Computed values

According to DFT (r2SCAN), a Zn atom (neighbours O at 2.01, 2.02, 2.36 and 2.50 Å; H at 1.53 Å; nearest metal Ga at 2.80 Å; 1.53 Å from the defect) at an O vacancy holding two H (charge 0; as two H on metals; the missing O was bonded to 2 In and 1 Ga; nearest metals Ga at 1.9 Å, In at 2.0 Å, In at 2.5 Å, Zn at 3.1 Å and Ga at 3.4 Å) in a-InGaZnO4 (cooling rate 3 K/ps) (remark: not checked against measurements; a learned potential made the glass; with the core hole its sign may differ) has a Zn 1s XPS binding energy shift (initial-state approximation) referenced to the mean of all Zn sites in the defect-free film of 0.31 eV and a Zn 1s binding energy shift without final-state effects, relative to the same atom in the absence of the defect of -0.07 eV.